Calculations on NaV2O5 (Pmmn) with r2SCAN yield a density of 3.51 g/cm3, a signed distance to the hull of all other phases (positive above) of -17 meV per atom and a cohesive energy of the solid of 5.65 eV/atom. When NaV2O5 (α', Pmn21) is measured, the density is 3.47 g/cm³ (X-ray density from lattice constants). With r2SCAN+rVV10, we obtain for BiCaBr2 (#164) a density of 4.93 g/cm3, a signed distance to the hull of all other phases (positive above) of 27 meV per atom and a cohesive energy of the solid of 3.62 eV/atom. With r2SCAN, we obtain for CoRe7N2 (#25) a density of 18.67 g/cm3, a signed distance to the hull of all other phases (positive above) of 79 meV per atom, a cohesive energy of the solid of 6.71 eV/atom and an electronic DOS g(EF) of 0.52 per eV per atom. With r2SCAN, we obtain for VNaAs (#129) a density of 4.27 g/cm3, a signed distance to the hull of all other phases (positive above) of 7 meV per atom, a cohesive energy of the solid of 3.45 eV/atom and an electronic DOS g(EF) of 0.02 per eV per atom. With r2SCAN, we obtain for Mo2TiB2 (#127) a density of 7.72 g/cm3, a cohesive energy of the solid of 6.35 eV/atom and an electronic DOS g(EF) of 0.215 per eV per atom. Calculations on barium iodide (#164) with rev-vdW-DF2 yield a density of 4.26 g/cm3. When BaI2 (C23, Pnma) is measured, the density is 5.15 g/cm³. Calculations on CoSc4C2O (#194) with PBEsol yield a density of 4.43 g/cm3 and an electronic DOS g(EF) of 0.23 per eV per atom. With r2SCAN+rVV10, we obtain for K3ON3 (#9) a density of 2.17 g/cm3 and a cohesive energy of the solid of 3.49 eV/atom. Calculations on TaScC2 (#141) with PBE yield a density of 8.90 g/cm3, a cohesive energy of the solid of 7.67 eV/atom and an electronic DOS g(EF) of 0.14 per eV per atom. Calculations on PtOs3Hf9Si (#194) with r2SCAN yield a density of 14.89 g/cm3, a cohesive energy of the solid of 7.18 eV/atom and an electronic DOS g(EF) of 0.554 per eV per atom. With PBE, we obtain for Ir3OsCe2Si4 (#115) a density of 11.22 g/cm3, a cohesive energy of the solid of 6.70 eV/atom and an electronic DOS g(EF) of 0.80 per eV per atom. With r2SCAN+U, we obtain for Cs2Mn2O(AsO4)2 (R-3m) a density of 4.34 g/cm3. With r2SCAN, we obtain for SrGaGeH (P3m1) a density of 5.00 g/cm3, a signed distance to the hull of all other phases (positive above) of -51 meV per atom and a cohesive energy of the solid of 3.30 eV/atom. With r2SCAN, we obtain for gold(I) cyanide (#183) a density of 7.10 g/cm3, a signed distance to the hull of all other phases (positive above) of 364 meV per atom and a cohesive energy of the solid of 4.90 eV/atom. In experiments on it, the density is 7.12 g/cm³ (hexagonal). With r2SCAN, we obtain for CuLi2AsO4 (#31) a density of 4.13 g/cm3, a signed distance to the hull of all other phases (positive above) of 51 meV per atom and a cohesive energy of the solid of 4.29 eV/atom. Calculations on VNaSe2 (#13) with PBE yield a density of 4.58 g/cm3, a signed distance to the hull of all other phases (positive above) of -4 meV per atom, a cohesive energy of the solid of 3.80 eV/atom and an electronic DOS g(EF) of 0.55 per eV per atom. In the lab, VNaSe2 (type II, NaCrS2 type, R-3m) shows a density of 4.63 g/cm³ (300 K, X-ray density, X-ray diffraction). With r2SCAN+U, we obtain for ordered Sr0.5Ca0.5MnO3 (#20) a density of 4.88 g/cm3 and a signed distance to the hull of all other phases (positive above) of 14 meV per atom. With r2SCAN, we obtain for cesium hexafluoroscandate (#14) a density of 4.19 g/cm3, a signed distance to the hull of all other phases (positive above) of -15 meV per atom and a cohesive energy of the solid of 4.68 eV/atom. Calculations on H2O2 (P41212) with r2SCAN+rVV10 yield a density of 1.94 g/cm3, a signed distance to the hull of all other phases (positive above) of 257 meV per atom and a cohesive energy of the solid of 3.15 eV/atom. As measured, it has a density of 1.6436 g/cm³ (solid, 267 K) and a cohesive energy of 2.9044 eV per atom (tetragonal, 0 K). With r2SCAN+U, we obtain for MnTcF6 (R-3) a density of 3.92 g/cm3. With PBE, we obtain for TaCuRb2Se4 (#70) a density of 4.63 g/cm3, a signed distance to the hull of all other phases (positive above) of -129 meV per atom and a cohesive energy of the solid of 3.94 eV/atom. With r2SCAN+U, we obtain for Fe2Ni3GeO8 (#160) a density of 5.67 g/cm3 and a signed distance to the hull of all other phases (positive above) of 16 meV per atom. With r2SCAN+rVV10, we obtain for ordered Cs0.5Rb0.5CrCl3 (#9) a density of 3.36 g/cm3, a signed distance to the hull of all other phases (positive above) of 11 meV per atom and a cohesive energy of the solid of 3.56 eV/atom. With r2SCAN, we obtain for BeIrLu (#129) a density of 12.82 g/cm3, a signed distance to the hull of all other phases (positive above) of 5 meV per atom, a cohesive energy of the solid of 5.85 eV/atom and an electronic DOS g(EF) of 0.44 per eV per atom.